Computed values

At the PBEsol ΔSCF on r²SCAN+rVV10 geometries level, a surface Si atom (bonded to 3 Si, and to Ga of the adsorbate; 0.2 Å below the adsorbate-free surface's top heavy atom) beside reacted GaEt3 (split into C4H10Ga (on Si) and C2H5 (on Si)) on clean (100) surface of silicon with p(2×2) ordering of buckled dimers (adsorbed at a surface density of 0.85 × 10¹⁴ per cm²) (remark: its lab check passed, but had no case like this; other products may be lower) shows a Si 2p3/2 core-level binding energy (CLBE, from the surface's pre-adsorption vacuum level, aligned to one measured peak) of 104.06 eV and a Si 2p3/2 chemical shift referenced to the substrate's own Si 2p3/2 line of -0.28 eV. At the PBEsol ΔSCF on r²SCAN+rVV10 geometries level, a Si atom (in H3OSi; bonded to 2 H and O, and to O of the surface) of the adsorbed product of the step O-SiH2I* + H2O → O-SiH2(OH)* + HI (earlier: SiH2I2 binds at O-H and loses I as HI) on SiO2(101) (α-cristobalite, single SiOH: 4.9 nm⁻²) (adsorbed at a surface density of 0.61 × 10¹⁴ per cm²) (remark: its lab check passed, but had no case like this; the product may have lower forms) shows a Si 2p3/2 core-level binding energy (CLBE, from the surface's pre-adsorption vacuum level, aligned to one measured peak) of 107.70 eV and a Si 2p3/2 chemical shift referenced to the substrate's own Si 2p3/2 line of -0.70 eV.